Within r2SCAN on PBEsol geometries, randomly placed Ge atoms on Mo sites in Mo (Im-3m) (3.0 per 100 lattice sites) is found to have a DOS at E_F of 0.52 states/(eV atom).

A self-supporting film (orientation (110), thickness 3.95 nm) of Ir (Fm-3m, #225) (29 atomic layers) was studied in PBEsol + non-self-consistent spin-orbit coupling on rescaled r2SCAN geometries (remark: a lower magnetic state may have been missed), where its DOS at E_F equals 0.975 states/(eV atom).

A self-supporting film (orientation (010), thickness 0.99 nm) of ZrSi2 (Cmcm, #63) (6 atomic layers, both faces Si-terminated and cut 2.14 Å above the next Zr layer) was studied in r²SCAN, where its DOS at E_F equals 0.869 states/(eV atom).

Within r²SCAN, a freestanding [100]-oriented nanowire, 0.47 nm in diameter, of ZrAl3 (I4/mmm, #139) (D023 structure, 4 atoms per repeat, as Al3Zr) (remark: magnetic here, unlike the bulk, perhaps spuriously; functionals differ widely on its moments) is found to have a DOS at E_F of 0.391 states/(eV atom).

Within LDA on PBEsol geometries, Ti randomly substituted for Al in AlRu (Pm-3m, #221) (6.1 per 100 lattice sites, or 12% of the Al sites) is found to have a DOS at E_F of 0.78 states/(eV atom).

Zr randomly substituted for Rh in Rh (Fm-3m, #225) (2.9 per 100 lattice sites) was studied in r2SCAN on PBEsol geometries, where its DOS at E_F equals 1.1 states/(eV atom).

structurally amorphous Co35Ti65 (melt-quenched, begun with parallel moments) was studied in PBEsol (remark: a learned potential made the glass), where its DOS at E_F equals 1.1 states/(eV atom).

Within PBEsol on rescaled r2SCAN geometries, a freestanding [10-10]-oriented nanowire, 0.46 nm in diameter, of IrAl3 (P63/mmc, #194) (8 atoms per repeat, as Al6Ir2) (remark: partly reconstructed from the ideal cut) is found to have a DOS at E_F of 0.861 states/(eV atom).

A self-supporting film (orientation (10-10), thickness 3 nm) of Al3Pd2 (P-3m1, #164) (25 atomic layers, both faces Al-terminated) was studied in RPBE on rescaled r2SCAN geometries, where its DOS at E_F equals 0.251 states/(eV atom).

Within r²SCAN, a self-supporting film (orientation (0001), thickness 0.52 nm) of Al3Pt2 (P-3m1, #164) (5 atomic layers, both faces Al-terminated and cut 0.97 Å above the next Pt layer) is found to have a DOS at E_F of 0.307 states/(eV atom).

Ga randomly substituted for Ru in Ru (P63/mmc, #194) (12.0 per 100 lattice sites) was studied in LDA on PBEsol geometries, where its DOS at E_F equals 0.85 states/(eV atom).

Within PBEsol + non-self-consistent spin-orbit coupling on rescaled r2SCAN geometries, a freestanding [100]-oriented nanowire, 0.47 nm in diameter, of Al2Pt (Fm-3m, #225) (6 atoms per repeat, as Al4Pt2) is found to have a smeared DOS at E_F (Fermi level inside the gap) of 0.434 states/(eV atom).

Randomly placed Zn atoms on Ta sites in Ta (Im-3m) (6.0 per 100 lattice sites) was studied in r2SCAN on PBEsol geometries, where its DOS at E_F equals 1.1 states/(eV atom).

A free-standing 1.17 nm thick (001) film of TaAs (I41md) (8 atomic layers, unlike faces with the top one Ta-terminated, with 8.4 O atoms/nm² adsorbed in an ordered layer on the top face) was studied in r²SCAN, where its Fermi-level DOS normalized per conductor atom equals 0.238 states/(eV atom).

In randomly substituted for Si in TiSi2 (Fddd, #70) (11.9 per 100 lattice sites, or 18% of the Si sites) was studied in LDA on PBEsol geometries, where its DOS at E_F equals 0.52 states/(eV atom).

A self-supporting film (orientation (110), thickness 1.14 nm) of WSi2 (I4/mmm, #139) (5 atomic layers, with 5.6 F atoms/nm² adsorbed in an ordered layer on the top face) was studied in PBEsol + non-self-consistent spin-orbit coupling on rescaled r2SCAN geometries (remark: functionals differ widely on its moments), where its Fermi-level DOS normalized per conductor atom equals 0.548 states/(eV atom).